{"formula": "gas-phase formation of SiHCl2OC(CH3)(O) and HCl from SiHCl3 and CH3C(O)OH by protonolysis", "xc": "PW6B95-D3(BJ)//ωB97X-D3(BJ)", "reaction enthalpy at 298 K [kJ/mol]": 1.1}
{"formula": "beta-Ga2O3", "sg": "C2/m", "case": "Ga-site Ni, charge +1, on the Ga site with 6 O at 1.94 to 2.07 Å, atom: O with 2 Ga at 1.88 to 1.99 Å and 1 Ni at 1.89 Å, 1.9 Å from the defect", "xc": "r²SCAN ΔSCF", "remark": "such values missed their lab check; less sure, as charge may have moved towards the hole", "core-level O 1s binding-energy shift (relative to the same site in the perfect crystal) [eV]": 0.41, "core-level O 1s binding-energy shift (relative to the mean over O's sites in the perfect crystal) [eV]": 0.19, "final-state (screening) part of the O 1s shift (relative to the same site in the perfect crystal) [eV]": -0.71}
{"formula": "polar orthorhombic HfO2 (space group Pca2_1) with 9.38% of the cations replaced by Sc and 9.38% by P", "case": "zero stress, one Hf26Sc3P3O64 SQS supercell, coherent switching, oxygen moving across the cation planes, Pbcm pathway", "xc": "r²SCAN+rVV10", "mean travel of the anions relative to the cations [Å]": 0.755, "effective charge of an anion over its travel [e]": -2.08}
{"formula": "aqueous cleavage of the Si-O bond of SiF3-OSO2OH (a cluster model of SiO2 in sulfuric acid) by water (helped by H3PO4)", "case": "3 extra explicit H2O, [etchant] = 1 M, associative pathway", "xc": "PBE0-D3(BJ)/SMD//B3LYP-D4", "remark": "this method missed its lab check; a lower path may exist", "Gibbs energy barrier at 25 °C (largest rise from the reactants or any minimum reached first) [kJ/mol]": 31.2, "log10 of the Eyring rate per bond in s⁻¹ (25 °C, 1 mol/L of etchant)": 7.3}
{"formula": "t-PbTiO3(001) (space group P4mm) between Ru-terminated RuAl(001) electrodes in short circuit", "case": "16 cation planes, TiO2/PbO terminated (bottom/top), CsCl-type RuAl electrodes strained to the film, abrupt monodomain model, P pointing away from the top interface", "xc": "PBEsol with a finer k-mesh on r²SCAN+rVV10 geometries", "remark": "the same calculation in HSE06 missed its lab check; the electrode is strained by up to 8.0%; carriers spilled into the film in r2SCAN+rVV10, so barriers and fields reflect a pinned band edge, not the interface", "electron barrier (interface that the polarization points away from) [eV]": 0.30, "electron barrier (interface that the polarization points toward) [eV]": -0.16, "hole barrier (interface that the polarization points away from) [eV]": 1.37, "hole barrier (interface that the polarization points toward) [eV]": 1.83}
{"formula": "a regular C-O bond near the interface of SiO2 on 4H-SiC(1-100)", "case": "0.4 Å into the amorphous SiO2 from interface 1, total charge 0, reaction: C-O + H2O → C-OH + H-O", "xc": "r²SCAN+rVV10", "remark": "one path at one site in one model; may include a change elsewhere in the stack; the products have a lower arrangement; not checked against measurements", "energy of the final state relative to the neutral site alone and H2O in the gas [eV]": 0.67}
{"formula": "AlGaSb2", "sg": "P-4m2", "case": "Ga-site Ti, chemically ordered alloy", "xc": "DD-RSH-CAM", "remark": "spin-orbit coupling matters here, and is left out; less sure for a partly filled d or f shell; this method missed its lab check", "transition level above valence band (0/-1) [eV]": 0.59, "transition level below conduction band (0/-1) [eV]": 0.57}
{"formula": "clean Cu(100)", "case": "ordered monolayer of the sulfonic acid C6H6O3S (R-SO3H → RSO3* + ½ H2, R = phenyl), 3.94 molecules/nm², 2 per cell", "xc": "r²SCAN+rVV10 on rev-vdW-DF2 geometries", "remark": "not checked against measurements", "reaction energy per molecule (from the uncoated surface and the gas, negative if favourable) [eV]": -2.03, "work function of the uncoated surface [eV]": 4.66}
{"formula": "wurtzite AlN co-doped with Mg (8.33% of cation sites) and Ge (8.33% of cation sites)", "case": "cell relaxed to zero stress, single Al40Mg4Ge4N48 SQS, lowest-energy polarization inversion path found with no imposed uniformity, 48 f.u.", "xc": "r²SCAN+rVV10", "volume per cation site (at the transition state) [Å³]": 21.58, "c/a ratio (at the transition state)": 1.615, "calculated band gap (at the transition state) [eV]": 3.3}
{"formula": "zinc-blende GaAs", "sg": "F-43m", "case": "S–Ga complex (S_As–Ga_As), charge +1, spin 1, about Cs symmetry, nucleus: As with 4 Ga at 2.45 to 2.47 Å, 4.01 Å from the atom with the most spin, mean of 2 alike", "xc": "PBEsol on HSE06 geometries", "remark": "the ground state is unsure", "quadrupole coupling eQVzz/h of ⁷⁵As [MHz]": 14.3, "net spin on the atom (in its Voronoi cell) [electrons]": 0.061}
{"formula": "amorphous SiO2 with fluorine, reconstructed", "case": "one impact of a neutral 15 eV Ar atom, incident along the normal, aimed at a point 0.1 Å from the highest atom, which is F, on a line that passes 0.10 Å from F 0.8 Å above the top and 1.02 Å from Si 0.4 Å below the top, slab at 0 K, depths below the host's highest atom, negative above it", "xc": "r²SCAN molecular dynamics", "remark": "the total energy wasn't well conserved; one trajectory, not a mean; a learned potential made the glass", "kinetic energy of the projectile (at 1.3 fs) [eV]": 15.00, "kinetic energy of the projectile (at 8.9 fs) [eV]": 14.87, "kinetic energy of the projectile (at 16.7 fs) [eV]": 12.97, "kinetic energy of the projectile (at 24 fs) [eV]": 5.92, "kinetic energy of the projectile (at 28.1 fs) [eV]": 2.44, "kinetic energy of the projectile (at 69.5 fs) [eV]": 0.24}
{"formula": "adsorption system of N2 on hydroxylated HfO2(001) (monoclinic phase), 7.6 bridging OH nm^-2", "case": "coverage 0.95 × 10¹⁴ cm⁻², molecular state", "xc": "rev-vdW-DF2//r²SCAN+rVV10", "remark": "not checked against measurements", "adsorption energy (negative if bound) [eV]": -0.17}